First-principles data

| compound | case | method | remark | binding energy (positive if bound) relative to 2 separate atoms of interstitial H 4.3 Å into the β-Ga2O3 (Fermi level at the VBM of β-Ga2O3) [eV] | binding energy (positive if bound) relative to 2 separate atoms of interstitial H 4.3 Å into the β-Ga2O3 (Fermi level at mid-gap of β-Ga2O3) [eV] |
|---|---|---|---|---|---|
| an O vacancy with added 2 H near the interface of amorphous Al2O3 on β-Ga2O3(-201) | 1.1 Å into the β-Ga2O3 from interface 1 | HSE06 | one site in one model; the passivant doesn't stay bonded at the defect; includes a wider rearrangement of the stack; not checked against measurements | 0.37 | 0.37 |